First-principles data

1. alpha-cristobalite SiO2 (101) surface carrying 4.9 × 10¹⁴ single silanols/cm², band of the O-H stretch of weakly hydrogen-bonded OH bonded to Si (3 modes per cell) at the reacting site after the step O-SiMe3* + Si2Cl6 → O-Si(SiCl3)Cl2* + SiMe3Cl (earlier: SiMe3(NMe2) binds at O-H and loses NMe2 as HNMe2; SiCl3 = trichlorosilyl), A_cell = 1.6 nm²: DFT-PBEsol (remark: such values missed their lab check in r2SCAN+rVV10; the product may have lower forms) intensity-weighted band centre (harmonic) 3592 1/cm